Simulation summary

Compound, Symmetry, System, Method, Remark, Average electron effective mass [m_e]
rhombohedral ScSbSe2Te, R3m, -, r2SCAN+rVV10, -, 0.62
rhombohedral Mg3GaAlO6, R3m, uniaxial strain ∥ [0001]: +1.5%, GGA-PBE, -, 0.33
In8Te2Se5S, -, "nanosheet, +3% in-plane uniaxial strain perpendicular to the shortest lattice vector", GGA-PBEsol, -, 0.17
Bi3Sb3Se2STe6, -, "nanosheet, ΔL/L0 = +4.5% along the in-plane direction orthogonal to a shortest lattice vector, other dimensions clamped", GGA-PBE, -, 0.11
monoclinic Al6PAs5, Pm, -1.5% isotropic strain within the (001) plane, r²SCAN, -, 0.31
trigonal Mg5ZnO6, P31m, -, GGA-PBEsol, -, 0.32
monoclinic SnHf3O8, C2/m, at the lattice parameters of SnGe3O8, GGA-PBE, "doubtful: the cells may differ in a second way, such as a distortion that only some of them made, so their differences needn't come from the stated change", 0.56
rhombohedral AlGaZnO4, R3m, uniaxial strain ∥ [11-20]: +3%, GGA-PBE, -, 0.25
rhombohedral Pb3HgSe4, R-3m, -, GGA-PBE, -, 0.20
CdMnTi2O6, R3, -, GGA-PBE, -, 2.22
orthorhombic AlB3N4, Imm2, under an applied pressure of 6 GPa, r2SCAN+D3(BJ), -, 0.61
orthorhombic Hg2Zn3S4Se, Imm2, "+4.5% shear, axes [100] and [010]", GGA-PBE, -, 0.06
orthorhombic Ga2AlAs3, C222, -, PBE+D3(BJ), -, 0.05
SnSc2HfO6, P4/mmm, at 6 GPa, GGA-PBE, -, 0.38
orthorhombic Nb2S5, Pbam, -, SCAN, -, 0.47
monoclinic Sb4S4BrI3, Pm, "+1% [001] uniaxial strain, lateral dimensions fixed", PBE+D3, -, 0.34